Formula & Space group & System & observed & Functional & Remark & Result \\
\hline
InAg4Cd2Sn & R-3m & - & - & LDA & - & DOS within ~0.2 eV of E$_{F}$ 0.267 states/eV per atom \\
laffittite (AgHgAsS$_{3}$) & - & - & - & PBE & doubtful: it includes the strain energy of another functional's geometry & formation energy -0.29 eV atom⁻¹ \\
Al$_{3}$Ta$_{3}$N$_{8}$ & No. 166 & - & - & PET-OMAD-S (machine-learned potential) & - & C$_{44}$ 92.93 GPa \\
lithium iron dioxide & No. 186 & biaxial ε$_{∥}$ = +0.75%, (0001) plane & unstrained LiFeO2 (cubic, Fm-3m): density = 4.368 g/cm³ (single crystal) & PBE & not the ground state & unit-cell edge length a 2.962 Å; lattice parameter c 10.01 Å; density ρ 4.138 g/cm3; nearest-neighbor distance averaged over all atoms 2.072 Å; shortest center-to-vertex distance in the Fe coordination polyhedron 2.055 Å; longest Fe bond length in the first coordination shell 2.067 Å \\
Mn$_{6}$InGeC$_{2}$ & No. 123 & - & - & MACE-MPA-0 (machine-learned potential) & - & Voigt–Reuss–Hill shear modulus 77.17 GPa; VRH Young's modulus 194.3 GPa; C$_{11}$ 251.7 GPa; C$_{12}$ 79.21 GPa; C$_{13}$ 73.82 GPa; C$_{33}$ 250.9 GPa \\
SnSi$_{4}$Ge$_{11}$ & No. 6 & biaxial ε$_{∥}$ = +2%, (010) plane & - & MACE-MPA-0 (machine-learned potential) & - & atomic volume 24.0 Å3/atom \\
Re4Co3B4 & P4/mbm & - & - & PBE & - & unit-cell edge length a 5.295 Å; lattice parameter c 7.969 Å \\
In3Al2GaP3As3 & Cm & - & - & PBEsol & - & atomic volume 24.1 Å3/atom \\
TaWMo2P4 & Pmm2 & -1.6% biaxial strain in the (001) plane & - & RPBE & - & DOS within ~0.2 eV of E$_{F}$ 0.384 states/eV per atom; E(ε) − E(0) 10.51 meV atom⁻¹; average of the two in-plane principal stresses (tension taken as positive) -7.074 GPa \\
In3PAsSb & Imm2 & - & - & PET-OMat-S (machine-learned potential) & - & lowest optical phonon frequency at Γ (imaginary shown as negative) 41.22 cm^-1 \\
SnSi3CGe3 & Cm & - & - & PBE & - & formation energy 0.18 eV atom⁻¹ \\
zinc-blende InAs & F-43m & +0.75% biaxial strain in the (110) plane & unstrained InAs (zincblende, F-43m): density = 5.67 g/cm³ (300 K) & PBE & - & density ρ 5.305 g/cm3; nearest-neighbor distance averaged over all atoms 2.678 Å; shortest center-to-vertex distance in the As coordination polyhedron 2.678 Å; longest As bond length in the first coordination shell 2.686 Å; strain component in the direction normal to (110) -0.528 % \\